Simulation summary

1. orthorhombic Ba₂Au₃Sn (Imm2): r²SCAN interband part of Im ε(ω) at a photon energy of 3 eV 6.7, interband part of Im ε(ω) at a photon energy of 5 eV 6.6
2. trigonal BiGaAsO₆ (P3̄1c): r²SCAN interband part of Im ε(ω) at a photon energy of 0.5 eV 0.07, interband part of Im ε(ω) at a photon energy of 0.75 eV 0.03, interband part of Im ε(ω) at a photon energy of 1 eV 0.25, interband part of Im ε(ω) at a photon energy of 1.25 eV 1.7, interband part of Im ε(ω) at a photon energy of 1.5 eV 2.9, interband part of Im ε(ω) at a photon energy of 2 eV 2.9
3. Sc2PdPtGa4 (Amm2): r²SCAN interband part of Im ε(ω) at a photon energy of 0.5 eV 41, interband part of Im ε(ω) at a photon energy of 0.75 eV 26, interband part of Im ε(ω) at a photon energy of 1 eV 25, interband part of Im ε(ω) at a photon energy of 1.25 eV 27, interband part of Im ε(ω) at a photon energy of 1.5 eV 26, interband part of Im ε(ω) at a photon energy of 2 eV 20
4. orthorhombic SrAgGa₂Sn (Imm2): r²SCAN interband part of Im ε(ω) at a photon energy of 0.5 eV 46, interband part of Im ε(ω) at a photon energy of 0.75 eV 28, interband part of Im ε(ω) at a photon energy of 1 eV 24, interband part of Im ε(ω) at a photon energy of 1.25 eV 22, interband part of Im ε(ω) at a photon energy of 1.5 eV 23, interband part of Im ε(ω) at a photon energy of 2 eV 26
5. Ta3AsTe3 (P63/m): r²SCAN interband part of Im ε(ω) at a photon energy of 3 eV 10, interband part of Im ε(ω) at a photon energy of 5 eV 11
6. hexagonal Am (P6₃/mmc): r²SCAN interband part of Im ε(ω) at a photon energy of 3 eV 12, interband part of Im ε(ω) at a photon energy of 5 eV 4.4
7. orthorhombic NbW₂MoB₄ (Amm2): r²SCAN interband part of Im ε(ω) at a photon energy of 0.5 eV 99, interband part of Im ε(ω) at a photon energy of 0.75 eV 70, interband part of Im ε(ω) at a photon energy of 1 eV 47, interband part of Im ε(ω) at a photon energy of 1.25 eV 32, interband part of Im ε(ω) at a photon energy of 1.5 eV 27, interband part of Im ε(ω) at a photon energy of 2 eV 16
8. tetragonal LaHf₂Rh₂ (I4/mmm): r²SCAN interband part of Im ε(ω) at a photon energy of 3 eV 15, interband part of Im ε(ω) at a photon energy of 5 eV 11
9. monoclinic Ta₂TeSe₂ (C2/m): r2SCAN+rVV10 interband part of Im ε(ω) at a photon energy of 0.5 eV 18, interband part of Im ε(ω) at a photon energy of 0.75 eV 14, interband part of Im ε(ω) at a photon energy of 1 eV 16, interband part of Im ε(ω) at a photon energy of 1.25 eV 9.7, interband part of Im ε(ω) at a photon energy of 1.5 eV 9.5, interband part of Im ε(ω) at a photon energy of 2 eV 10
10. hexagonal BaIr₃Ga₂ (P6/mmm): r²SCAN interband part of Im ε(ω) at a photon energy of 0.5 eV 17, interband part of Im ε(ω) at a photon energy of 0.75 eV 32, interband part of Im ε(ω) at a photon energy of 1 eV 52, interband part of Im ε(ω) at a photon energy of 1.25 eV 49, interband part of Im ε(ω) at a photon energy of 1.5 eV 21, interband part of Im ε(ω) at a photon energy of 2 eV 13
11. Rh2GaAl8 (C2/m): r²SCAN interband part of Im ε(ω) at a photon energy of 0.5 eV 48, interband part of Im ε(ω) at a photon energy of 0.75 eV 41, interband part of Im ε(ω) at a photon energy of 1 eV 37, interband part of Im ε(ω) at a photon energy of 1.25 eV 32, interband part of Im ε(ω) at a photon energy of 1.5 eV 30, interband part of Im ε(ω) at a photon energy of 2 eV 34
12. trigonal IrPdPt (P3m1): r²SCAN interband part of Im ε(ω) at a photon energy of 0.5 eV 222, interband part of Im ε(ω) at a photon energy of 0.75 eV 124, interband part of Im ε(ω) at a photon energy of 1 eV 70, interband part of Im ε(ω) at a photon energy of 1.25 eV 45, interband part of Im ε(ω) at a photon energy of 1.5 eV 31, interband part of Im ε(ω) at a photon energy of 2 eV 21
13. rhombohedral BaYSe₂ (R3̄m): r2SCAN+rVV10 interband part of Im ε(ω) at a photon energy of 0.5 eV 8.6, interband part of Im ε(ω) at a photon energy of 0.75 eV 3.1, interband part of Im ε(ω) at a photon energy of 1 eV 1.7, interband part of Im ε(ω) at a photon energy of 1.25 eV 1.1, interband part of Im ε(ω) at a photon energy of 1.5 eV 0.74, interband part of Im ε(ω) at a photon energy of 2 eV 0.60
14. tetragonal TiTa₃Mn₄ (P4/mmm): r²SCAN interband part of Im ε(ω) at a photon energy of 3 eV 30, interband part of Im ε(ω) at a photon energy of 5 eV 17
15. orthorhombic TiNbGaAl (Pmmm): r²SCAN interband part of Im ε(ω) at a photon energy of 0.5 eV 45, interband part of Im ε(ω) at a photon energy of 0.75 eV 46, interband part of Im ε(ω) at a photon energy of 1 eV 37, interband part of Im ε(ω) at a photon energy of 1.25 eV 28, interband part of Im ε(ω) at a photon energy of 1.5 eV 21, interband part of Im ε(ω) at a photon energy of 2 eV 15
16. Pd8Ga2Bi (C2/m): r²SCAN interband part of Im ε(ω) at a photon energy of 0.5 eV 67, interband part of Im ε(ω) at a photon energy of 0.75 eV 46, interband part of Im ε(ω) at a photon energy of 1 eV 33, interband part of Im ε(ω) at a photon energy of 1.25 eV 26, interband part of Im ε(ω) at a photon energy of 1.5 eV 22, interband part of Im ε(ω) at a photon energy of 2 eV 17
17. triclinic PtCuGa₂ (P1̄): r²SCAN interband part of Im ε(ω) at a photon energy of 3 eV 12, interband part of Im ε(ω) at a photon energy of 5 eV 7.6
18. tetragonal MoAl (P4/nmm): r²SCAN interband part of Im ε(ω) at a photon energy of 0.5 eV 4.1, interband part of Im ε(ω) at a photon energy of 0.75 eV 5.5, interband part of Im ε(ω) at a photon energy of 1 eV 8.1, interband part of Im ε(ω) at a photon energy of 1.25 eV 14, interband part of Im ε(ω) at a photon energy of 1.5 eV 17, interband part of Im ε(ω) at a photon energy of 2 eV 13
19. tetragonal NiAl₈ (I4/mmm): r²SCAN interband part of Im ε(ω) at a photon energy of 3 eV 18, interband part of Im ε(ω) at a photon energy of 5 eV 3.8
20. CaAuGaAl2 (I4mm): r²SCAN interband part of Im ε(ω) at a photon energy of 3 eV 15, interband part of Im ε(ω) at a photon energy of 5 eV 5.2
21. NiRu3P4 (Pm): r²SCAN interband part of Im ε(ω) at a photon energy of 0.5 eV 24, interband part of Im ε(ω) at a photon energy of 0.75 eV 20, interband part of Im ε(ω) at a photon energy of 1 eV 20, interband part of Im ε(ω) at a photon energy of 1.25 eV 24, interband part of Im ε(ω) at a photon energy of 1.5 eV 21, interband part of Im ε(ω) at a photon energy of 2 eV 18
22. orthorhombic MgAu₆Al₅ (Cmmm): r²SCAN interband part of Im ε(ω) at a photon energy of 0.5 eV 74, interband part of Im ε(ω) at a photon energy of 0.75 eV 55, interband part of Im ε(ω) at a photon energy of 1 eV 56, interband part of Im ε(ω) at a photon energy of 1.25 eV 47, interband part of Im ε(ω) at a photon energy of 1.5 eV 39, interband part of Im ε(ω) at a photon energy of 2 eV 20
23. monoclinic Nb₂RhTe₆ (C2/m): r2SCAN+rVV10 interband part of Im ε(ω) at a photon energy of 0.5 eV 49, interband part of Im ε(ω) at a photon energy of 0.75 eV 31, interband part of Im ε(ω) at a photon energy of 1 eV 21, interband part of Im ε(ω) at a photon energy of 1.25 eV 16, interband part of Im ε(ω) at a photon energy of 1.5 eV 12, interband part of Im ε(ω) at a photon energy of 2 eV 11
24. cubic TaNi₄Cu (F4̄3m): r²SCAN interband part of Im ε(ω) at a photon energy of 3 eV 20, interband part of Im ε(ω) at a photon energy of 5 eV 9.5
25. orthorhombic MnCo₄Ga₃ (Pmmm): r²SCAN interband part of Im ε(ω) at a photon energy of 3 eV 16, interband part of Im ε(ω) at a photon energy of 5 eV 9.8
26. tetragonal BaSr₂In₃ (P4/mmm): r²SCAN interband part of Im ε(ω) at a photon energy of 3 eV 4.7, interband part of Im ε(ω) at a photon energy of 5 eV 4.3
27. Cu8AuAl2 (C2/m): r²SCAN interband part of Im ε(ω) at a photon energy of 3 eV 9.9, interband part of Im ε(ω) at a photon energy of 5 eV 6.0
28. rhombohedral YAu₄ZnAl₂ (R3̄m): r²SCAN interband part of Im ε(ω) at a photon energy of 0.5 eV 86, interband part of Im ε(ω) at a photon energy of 0.75 eV 63, interband part of Im ε(ω) at a photon energy of 1 eV 45, interband part of Im ε(ω) at a photon energy of 1.25 eV 34, interband part of Im ε(ω) at a photon energy of 1.5 eV 21, interband part of Im ε(ω) at a photon energy of 2 eV 14
29. orthorhombic Tm₂Ni₃B₆ (Cmmm): r²SCAN interband part of Im ε(ω) at a photon energy of 3 eV 12, interband part of Im ε(ω) at a photon energy of 5 eV 6.1
30. orthorhombic Cu₅As (Cmme): r²SCAN interband part of Im ε(ω) at a photon energy of 3 eV 10, interband part of Im ε(ω) at a photon energy of 5 eV 6.7
31. monoclinic Au₄GaBi (C2/m): r²SCAN interband part of Im ε(ω) at a photon energy of 0.5 eV 84, interband part of Im ε(ω) at a photon energy of 0.75 eV 71, interband part of Im ε(ω) at a photon energy of 1 eV 60, interband part of Im ε(ω) at a photon energy of 1.25 eV 46, interband part of Im ε(ω) at a photon energy of 1.5 eV 40, interband part of Im ε(ω) at a photon energy of 2 eV 23
32. tetragonal Co₂ZnGa (P4/mmm): r²SCAN interband part of Im ε(ω) at a photon energy of 3 eV 11, interband part of Im ε(ω) at a photon energy of 5 eV 11